| compound | system | functional | remark | electron affinity [eV] |
|---|---|---|---|---|
| SnSSe | atomically thin sheet, uniaxial strain of -1.5% in the sheet plane, transverse to the shortest primitive vector | vdW-DF2 | doubtful | 6.2 |